Computed values

Task: estimate the ωB97M-V//r²SCAN+rVV10 result for the reaction [C4H10O3P]* + Ru(dmbd)(CO)3 → [C4H10O3P]Ru(dmbd)(CO)2* + CO (Ru(dmbd)(CO)3 = tricarbonyl(2,3-dimethylbutadiene)ruthenium) at a full inhibitor layer of butylphosphonic acid (bound by BuPO3H2 + OH* → PC4H10O3* + H2O; 3.4 per nm²), less one molecule per cell, on amorphous SiO₂ film surface with an areal OH density of 4.1/nm² (1.45 nm² supercell) (remark: not checked against measurements; a higher saddle may lie on the way; an unconfirmed saddle; one patch of a glass that a learned potential made; the reference layer relaxed to a lower form; the slab has a lower form).
Answer: apparent barrier (transition state vs. separated reactants) 0.76 eV and activation barrier from the adsorbed state 1.69 eV